Computed values

[DFT (LDA)] monoclinic (P21/c) ZrO2 with La on 6.25% and Ge on 3.12% of cation sites and compensating vacancies on 1.56% of O sites, zero pressure, one Zr29La2GeO63 SQS (remark: not checked against measurements): shortest lattice parameter of the pseudocubic cell = 5.135 angstrom, middle pseudocubic lattice parameter = 5.202 angstrom, longest cell edge in the pseudocubic setting = 5.263 angstrom
[DFT-PBEsol] tetragonal (P42/nmc) HfO2 with Ti on 6.25% of the cation sites, clamped to the polar phase's (111) plane at 0% biaxial strain, in its own lowest orientation, one quasi-random Hf30Ti2O64 cell (remark: not checked against measurements; the tetragonal cell is distorted, and is tetragonal only on average): shortest lattice parameter of the pseudocubic cell = 5.048 angstrom, middle pseudocubic lattice parameter = 5.055 angstrom, longest cell edge in the pseudocubic setting = 5.194 angstrom
[DFT (LDA)] monoclinic (P21/c) HfO2 with La on 6.25% and Ce on 3.12% of cation sites and compensating vacancies on 1.56% of O sites, zero pressure, one Hf29La2CeO63 SQS (remark: not checked against measurements): shortest lattice parameter of the pseudocubic cell = 5.086 angstrom, middle pseudocubic lattice parameter = 5.187 angstrom, longest cell edge in the pseudocubic setting = 5.224 angstrom
[DFT-PBEsol] ZrO2 + 3.12 at.% Ca (cation basis), orthorhombic Pbca, antipolar, with 1.56% of O sites empty to balance the dopant charge, film constrained in plane to the (001) net of the polar phase, biaxially strained by -3%, own lowest-energy orientation, alloy modeled by one Zr31CaO63 SQS (remark: not checked against measurements): shortest lattice parameter of the pseudocubic cell = 4.903 angstrom, middle pseudocubic lattice parameter = 5.101 angstrom, longest cell edge in the pseudocubic setting = 5.303 angstrom
[DFT (LDA)] antipolar orthorhombic (Pbca) ZrO2 with Mo on 12.5% of the cation sites and compensating vacancies on 6.25% of the cation sites, stress-free, one quasi-random Zr26Mo4O64 cell (remark: not checked against measurements): shortest lattice parameter of the pseudocubic cell = 4.935 angstrom, middle pseudocubic lattice parameter = 5.016 angstrom, longest cell edge in the pseudocubic setting = 5.189 angstrom
[DFT-PBEsol] monoclinic P21/c ZrO2 with 3.12% Ca substitution on the cation sublattice and, on the O sublattice, 1.56% charge-compensating plus 3.12% uncompensated vacancies, zero pressure, one Zr31CaO61 SQS (remark: not checked against measurements; only r2SCAN+rVV10 found the lowest electronic state): shortest lattice parameter of the pseudocubic cell = 5.132 angstrom, middle pseudocubic lattice parameter = 5.207 angstrom, longest cell edge in the pseudocubic setting = 5.293 angstrom
[DFT-PBEsol] Hf0.5Zr0.5O2 + 12.5 at.% La (cation basis), orthorhombic Pbca, antipolar, with 3.12% of O sites empty to balance the dopant charge, zero pressure, one Hf14Zr14La4O62 SQS (remark: not checked against measurements): shortest lattice parameter of the pseudocubic cell = 5.074 angstrom, middle pseudocubic lattice parameter = 5.150 angstrom, longest cell edge in the pseudocubic setting = 5.280 angstrom
[DFT (LDA)] tetragonal (P42/nmc) ZrO2 with Be on 3.12% of the cation sites and compensating vacancies on 1.56% of the O sites, clamped to the polar phase's (001) plane at +2% biaxial strain, in its own lowest orientation, one quasi-random Zr31BeO63 cell (remark: not checked against measurements; the tetragonal cell is distorted, and is tetragonal only on average): shortest lattice parameter of the pseudocubic cell = 5.003 angstrom, middle pseudocubic lattice parameter = 5.135 angstrom, longest cell edge in the pseudocubic setting = 5.312 angstrom
[hybrid DFT (HSE06)] monoclinic (P21/c) Hf0.5Zr0.5O2 with La on 6.25% and Ge on 3.12% of cation sites and compensating vacancies on 1.56% of O sites, zero pressure, one Zr15Hf14La2GeO63 SQS (remark: not checked against measurements): shortest lattice parameter of the pseudocubic cell = 5.164 angstrom, middle pseudocubic lattice parameter = 5.191 angstrom, longest cell edge in the pseudocubic setting = 5.351 angstrom
[r2SCAN+rVV10] t-Hf0.5Zr0.5O2 (space group P42/nmc) co-doped with 6.25% Gd and 6.25% Sc on cation sites plus 3.12% compensating V_O per O site, zero pressure, one Hf14Zr14Gd2Sc2O62 SQS (remark: not checked against measurements): shortest lattice parameter of the pseudocubic cell = 5.091 angstrom, middle pseudocubic lattice parameter = 5.091 angstrom, longest cell edge in the pseudocubic setting = 5.152 angstrom
[DFT (LDA)] tetragonal P42/nmc ZrO2 co-doped with Ga on 12.5% of cation sites and F on 6.25% of anion sites, zero pressure, one Zr28Ga4O60F4 SQS (remark: not checked against measurements): shortest lattice parameter of the pseudocubic cell = 5.014 angstrom, middle pseudocubic lattice parameter = 5.020 angstrom, longest cell edge in the pseudocubic setting = 5.165 angstrom
[DFT (r2SCAN)] t-phase HfO2 (space group P42/nmc) with 6.25 cation% Al and 6.25 cation% Ta, film constrained in plane to the (001) net of the polar phase, biaxially strained by -2%, own lowest-energy orientation, alloy modeled by one Hf28Al2Ta2O64 SQS (remark: not checked against measurements; the tetragonal cell is distorted, and is tetragonal only on average): shortest lattice parameter of the pseudocubic cell = 4.891 angstrom, middle pseudocubic lattice parameter = 5.151 angstrom, longest cell edge in the pseudocubic setting = 5.284 angstrom
[DFT (LDA)] aluminum and tantalum co-doped HfO2, monoclinic P21/c polymorph, 3.12% and 3.12% of cation sites respectively, zero pressure, one Hf30AlTaO64 SQS (remark: not checked against measurements): shortest lattice parameter of the pseudocubic cell = 5.035 angstrom, middle pseudocubic lattice parameter = 5.117 angstrom, longest cell edge in the pseudocubic setting = 5.213 angstrom
[DFT (r2SCAN)] Sc-doped monoclinic ZrO2 (P21/c) with Sc on 18.8% of cation sites and charge-compensating vacancies on 4.69% of O sites, zero pressure, one Zr26Sc6O61 SQS (remark: not checked against measurements): shortest lattice parameter of the pseudocubic cell = 5.170 angstrom, middle pseudocubic lattice parameter = 5.194 angstrom, longest cell edge in the pseudocubic setting = 5.308 angstrom
[DFT (LDA)] Ti-doped polar orthorhombic Hf0.5Zr0.5O2 (Pca2₁) with Ti on 6.25% of cation sites, film constrained in plane to the (111) net of the polar phase, biaxially strained by -3%, own lowest-energy orientation, alloy modeled by one Hf15Zr15Ti2O64 SQS (remark: not checked against measurements): shortest lattice parameter of the pseudocubic cell = 4.933 angstrom, middle pseudocubic lattice parameter = 4.943 angstrom, longest cell edge in the pseudocubic setting = 5.117 angstrom
[hybrid DFT (HSE06)] Nb,N-codoped monoclinic ZrO2 (P21/c) with Nb on 6.25% of cation sites and N on 3.12% of anion sites, zero pressure, one Zr30Nb2O62N2 SQS (remark: not checked against measurements): shortest lattice parameter of the pseudocubic cell = 5.138 angstrom, middle pseudocubic lattice parameter = 5.184 angstrom, longest cell edge in the pseudocubic setting = 5.322 angstrom
[DFT (LDA)] t-HfO2 (space group P42/nmc) co-doped with 3.12% Y and 3.12% Gd on cation sites plus 1.56% compensating V_O per O site, zero pressure, one Hf30YGdO63 SQS (remark: not checked against measurements): shortest lattice parameter of the pseudocubic cell = 5.022 angstrom, middle pseudocubic lattice parameter = 5.033 angstrom, longest cell edge in the pseudocubic setting = 5.084 angstrom
[r2SCAN+rVV10] monoclinic (P21/c) ZrO2 with Ga on 12.5% of the cation sites and compensating vacancies on 3.12% of the O sites, clamped to the polar phase's (001) plane at 0% biaxial strain, in its own lowest orientation, one quasi-random Zr28Ga4O62 cell (remark: not checked against measurements): shortest lattice parameter of the pseudocubic cell = 5.043 angstrom, middle pseudocubic lattice parameter = 5.227 angstrom, longest cell edge in the pseudocubic setting = 5.262 angstrom
[DFT (LDA)] P42/nmc-phase HfO2 whose cation sites are 6.25% Ca and whose O sites are 3.12% vacant, the vacancies compensating the dopant, film constrained in plane to the (111) net of the polar phase, biaxially strained by +2%, own lowest-energy orientation, alloy modeled by one Hf30Ca2O62 SQS (remark: not checked against measurements; the tetragonal cell is distorted, and is tetragonal only on average): shortest lattice parameter of the pseudocubic cell = 5.044 angstrom, middle pseudocubic lattice parameter = 5.096 angstrom, longest cell edge in the pseudocubic setting = 5.104 angstrom
[hybrid DFT (HSE06)] tetragonal (P42/nmc) HfO2 with Gd on 12.5% of the cation sites, Si on 6.25% of the cation sites and compensating vacancies on 3.12% of the O sites, stress-free, one quasi-random Hf26Gd4Si2O62 cell (remark: not checked against measurements; the tetragonal cell is distorted, and is tetragonal only on average): shortest lattice parameter of the pseudocubic cell = 5.120 angstrom, middle pseudocubic lattice parameter = 5.123 angstrom, longest cell edge in the pseudocubic setting = 5.172 angstrom
[DFT (r2SCAN)] tetragonal (P42/nmc) ZrO2 with Sr on 6.25% of the cation sites and compensating vacancies on 3.12% of the O sites, clamped to the polar phase's (001) plane at 0% biaxial strain, in its own lowest orientation, one quasi-random Zr30Sr2O62 cell (remark: not checked against measurements; the tetragonal cell is distorted, and is tetragonal only on average): shortest lattice parameter of the pseudocubic cell = 5.079 angstrom, middle pseudocubic lattice parameter = 5.146 angstrom, longest cell edge in the pseudocubic setting = 5.310 angstrom
[DFT-PBEsol] Ce-doped t-ZrO2 (P42/nmc) at 12.5% of cation sites, with dopants filling successive neighbouring cation planes perpendicular to the polar-phase b axis, no applied stress or strain, modeled with a Zr28Ce4O64 cell: shortest lattice parameter of the pseudocubic cell = 5.113 angstrom, middle pseudocubic lattice parameter = 5.118 angstrom, longest cell edge in the pseudocubic setting = 5.205 angstrom
[DFT (r2SCAN)] non-polar orthorhombic ZrO2 (space group Pbcn) co-doped with 12.5 cat.% Sc and 12.5 cat.% Ta, zero pressure, one Zr24Sc4Ta4O64 SQS (remark: not checked against measurements): shortest lattice parameter of the pseudocubic cell = 4.938 angstrom, middle pseudocubic lattice parameter = 5.214 angstrom, longest cell edge in the pseudocubic setting = 5.719 angstrom
[DFT (r2SCAN)] Ti-doped Pbcn Hf0.5Zr0.5O2 (3.12 cat.% Ti), zero pressure, one Zr16Hf15TiO64 SQS (remark: not checked against measurements): shortest lattice parameter of the pseudocubic cell = 4.936 angstrom, middle pseudocubic lattice parameter = 5.217 angstrom, longest cell edge in the pseudocubic setting = 5.725 angstrom